Computed values

1. rhombohedral copper zinc manganese sulfide Cu₃ZnMnS₅ [R3m, #160], wavelength: 555, thickness: 200: r2SCAN, from the optical spectrum plasma energy of the free electrons 2.57 eV